Computed values

## TcO3F (technetium trioxide fluoride) in P-421m, tetragonal
r2SCAN+rVV10 with independent particles and HSE06's gap, at 589 nm results
birefringence Δn at 589 nm for a photon energy below the direct gap: 0.137
sub-direct-gap refractive index n(589 nm): 2.37

## LiPO3 (lithium metaphosphate) in Cc, monoclinic
r2SCAN+rVV10 results
total magnetic moment per atom: 0.00 μB per atom

## LiBiO3 (lithium bismuthate) in R-3, rhombohedral
DFT-r2SCAN results
calculated VBM–CBM gap: 1.74 eV
measured: LiBiO3 (Pccn): optical gap 1.63 eV (diffuse reflectance)

## Ti4CO2N in R-3m, rhombohedral
derived from r2SCAN and from harmonic phonons (PBEsol) results
PBEsol harmonic phonon heat capacity per unit volume at 298 K: 3.15 MJ/(m³·K)

## Ba8Pt3As in P-3m1, trigonal
DFT-r2SCAN results
total magnetic moment per atom: 0.00 μB per atom

## RbTl2BSe3 in P-1, triclinic
r2SCAN+rVV10 results
crystal density: 6.16 g/cm³
cohesive energy: 3.47 eV atom⁻¹

## CaCN2 (calcium carbodiimide) in R-3m, rhombohedral
DFT-HSE06 results
calculated smallest direct band-gap energy Eg,dir: 5.67 eV

## Li2ZrN2 (lithium zirconium nitride) in P-3m1, trigonal
r2SCAN+rVV10 results
E_form: -1.35 eV atom⁻¹